{"formula": "zirconium(IV) oxide (ZrO2)", "sg": "Pca2_1", "case": "Cu_Zr defect, site fraction 1/8", "xc": "DFT (PBEsol)", "net spin moment of the cell [μB]": 1, "largest spin moment on one atom [μB]": 0.301}
{"formula": "Cd4S3Te", "sg": "Pm", "case": "neutral Cd vacancy (site 2 of 4), 32-atom cell", "xc": "TM", "remark": "doubtful", "net spin moment of the cell [μB]": 0.285, "largest spin moment on one atom [μB]": 0.038}
{"formula": "Ga2AlN3", "sg": "Pm", "case": "V_N[0] defect (site 4 of 6), 48-atom host supercell", "xc": "DFT-LDA", "remark": "doubtful", "net spin moment of the cell [μB]": 0.458, "largest spin moment on one atom [μB]": 0.146}
{"formula": "Ca2SnO4", "sg": "Pbam", "case": "Ag substituting for Ca, 1 in 8", "xc": "r2SCAN meta-GGA", "net spin moment of the cell [μB]": 1, "largest spin moment on one atom [μB]": 0.428}
{"formula": "manganese(II) fluorosulfate (MnS2O6F2)", "sg": "P-3", "case": "V_F[0] defect, 33-atom host supercell", "xc": "rVV10", "net spin moment of the cell [μB]": 14}
{"formula": "Ba3Ru2NiO9", "sg": "P-3m1", "case": "V_Ba[0] defect (site 1 of 2), 30-atom host supercell", "xc": "r2SCAN-L", "remark": "not the ground state; doubtful: the moment doesn't fit the electron count, so bands are partly filled on this k-mesh", "net spin moment of the cell [μB]": 5.586, "largest spin moment on one atom [μB]": 1.276}
{"formula": "edgarite (Nb3FeS6)", "sg": "P6_322", "case": "H_i[0] defect, 40-atom host supercell", "xc": "HSE06 hybrid DFT", "remark": "doubtful: the cells may be in different spin or electronic states, so their differences needn't come from the stated change", "net spin moment of the cell [μB]": 14.74, "largest spin moment on one atom [μB]": 3.368}
{"formula": "CsFeI4", "sg": "P21/c", "case": "Te substituting for I (site 4 of 4), 1 in 16", "xc": "PBEsol+U", "remark": "not the ground state", "net spin moment of the cell [μB]": 19, "largest spin moment on one atom [μB]": 3.857}
{"formula": "3R-gallium monoselenide", "case": "Fe_Se defect (site 2 of 2), site fraction 1/14", "xc": "r2SCAN+D3(BJ)", "remark": "doubtful", "net spin moment of the cell [μB]": 2, "largest spin moment on one atom [μB]": 2.646}
{"formula": "AgCoF4", "sg": "Cmmm", "case": "Ir_Co defect, site fraction 1/4", "xc": "DFT (PBEsol)", "remark": "not the ground state", "net spin moment of the cell [μB]": 12, "largest spin moment on one atom [μB]": 2.889}
{"formula": "CsGdS2", "sg": "R-3m", "case": "V_Cs[0] defect, 28-atom host supercell", "xc": "r2SCAN meta-GGA", "net spin moment of the cell [μB]": 48, "largest spin moment on one atom [μB]": 7.003}
{"formula": "tetragonal barium tungsten oxide", "case": "Er_W defect, site fraction 1/4", "xc": "r2SCAN+SOC", "net spin moment of the cell [μB]": 5.933, "largest spin moment on one atom [μB]": 3.063, "largest orbital moment on one atom, in size [μB]": 1.028}
{"formula": "wurtzite-derived Zn2PN3", "case": "Ge_P defect, site fraction 1/6", "xc": "DFT (PBEsol)", "remark": "doubtful", "net spin moment of the cell [μB]": 0.205, "largest spin moment on one atom [μB]": 0.022}
{"formula": "ordered Hg0.375Zn0.625S0.875Se0.125", "sg": "P3m1", "case": "V_Hg[0] defect (site 3 of 3), 48-atom host supercell", "xc": "optPBE-vdW", "remark": "doubtful: the moment doesn't fit the electron count, so bands are partly filled on this k-mesh", "net spin moment of the cell [μB]": 0.568, "largest spin moment on one atom [μB]": 0.071}
{"formula": "PbBrI", "sg": "Pnma", "case": "Sb_Pb defect, site fraction 1/8", "xc": "r2SCAN meta-GGA", "net spin moment of the cell [μB]": 1, "largest spin moment on one atom [μB]": 0.483}
{"formula": "Cu2ZnGeTe4", "sg": "I-42m", "case": "vanadium-on-Ge substitution, site fraction 1/5", "xc": "DFT (PBEsol)", "remark": "doubtful", "net spin moment of the cell [μB]": 1.099}
{"formula": "Ag2MnSnS4", "sg": "I-4", "case": "Sb substituting for Sn, 1 in 4", "xc": "DFT (PBEsol)", "remark": "doubtful", "net spin moment of the cell [μB]": 0.110, "largest spin moment on one atom [μB]": 3.919}
{"formula": "CZSiS (Cu2ZnSiS4)", "sg": "Pmn2_1", "case": "Bi_Si defect, site fraction 1/4", "xc": "DFT (PBEsol)", "remark": "doubtful: the moment doesn't fit the electron count, so bands are partly filled on this k-mesh", "net spin moment of the cell [μB]": 0.856, "largest spin moment on one atom [μB]": 0.098}
{"formula": "Ca2PbI6", "sg": "R-3m", "case": "V_I[0] defect (site 3 of 3), 36-atom host supercell", "xc": "r2SCAN+D3(BJ)", "net spin moment of the cell [μB]": 1, "largest spin moment on one atom [μB]": 0.110}
{"formula": "RaPdO2", "sg": "Cmcm", "case": "P_O defect, site fraction 1/16", "xc": "mBEEF", "net spin moment of the cell [μB]": 1.001, "largest spin moment on one atom [μB]": 0.306}
{"formula": "ilmenite-type calcium metastannate", "case": "Pd_Ca defect, site fraction 1/6", "xc": "DFT (PBEsol)", "net spin moment of the cell [μB]": 2, "largest spin moment on one atom [μB]": 1.233}
{"formula": "Cu2CdSnS3Se", "sg": "Cm", "case": "Bi substituting for Sn, 1 in 4", "xc": "r2SCAN meta-GGA", "remark": "doubtful: the moment doesn't fit the electron count, so bands are partly filled on this k-mesh", "net spin moment of the cell [μB]": 0.872, "largest spin moment on one atom [μB]": 0.095}
{"formula": "alpha-trigermanium tetranitride", "case": "Cr_Ge defect (site 2 of 2), site fraction 1/12", "xc": "DFT-LDA", "net spin moment of the cell [μB]": 2, "largest spin moment on one atom [μB]": 1.922}
{"formula": "In7FeSe8", "sg": "Cm", "case": "far configuration", "xc": "rVV10", "remark": "doubtful: the moment doesn't fit the electron count, so bands are partly filled on this k-mesh", "net spin moment of the cell [μB]": 7.772, "largest spin moment on one atom [μB]": 3.134}
{"formula": "ZrRuI6", "sg": "P31m", "case": "Y_Zr defect, site fraction 1/6", "xc": "r2SCAN+rVV10", "net spin moment of the cell [μB]": 1, "largest spin moment on one atom [μB]": 0.230}
{"formula": "Ti4AlN3", "sg": "P63/mmc", "case": "Cr substituting for Al, 25% Cr", "xc": "r2SCAN+rVV10", "remark": "doubtful: the moment doesn't fit the electron count, so bands are partly filled on this k-mesh", "net spin moment of the cell [μB]": 3.253, "largest spin moment on one atom [μB]": 3.173}
{"formula": "sulphotsumoite (Bi3Te2S)", "case": "W_Bi defect (next to 3 S), 4.17% W-doped", "xc": "DFT (PBEsol)", "remark": "doubtful: the moment doesn't fit the electron count, so bands are partly filled on this k-mesh", "net spin moment of the cell [μB]": 2.333, "largest spin moment on one atom [μB]": 1.407}
{"formula": "Ga2S2Te", "sg": "I4_1md", "case": "Sb_S defect, site fraction 1/12", "xc": "DFT-LDA", "remark": "doubtful", "net spin moment of the cell [μB]": 0.279, "largest spin moment on one atom [μB]": 0.048}
{"formula": "LiNiSO4F", "sg": "P-1", "case": "V_S[0] defect, 32-atom host supercell", "xc": "DFT (PBEsol)", "net spin moment of the cell [μB]": 0.000, "largest spin moment on one atom [μB]": 1.633}
{"formula": "Ga5AlN5As", "sg": "P3m1", "case": "V_As[0] defect, 48-atom host supercell", "xc": "DFT (PBEsol)", "remark": "doubtful", "net spin moment of the cell [μB]": 0.136, "largest spin moment on one atom [μB]": 0.007}
{"formula": "MgZn2S3", "sg": "P31m", "case": "P_S defect (next to 4 Zn), site fraction 1/18", "xc": "r2SCAN meta-GGA", "net spin moment of the cell [μB]": 0.999, "largest spin moment on one atom [μB]": 0.216}
{"formula": "ordered Hf0.75Zr0.25S1.75Se0.25", "sg": "P3m1", "case": "I_S defect (site 1 of 7), site fraction 1/28", "xc": "vdW-DF", "remark": "doubtful", "net spin moment of the cell [μB]": 0.014, "largest spin moment on one atom [μB]": 0.003}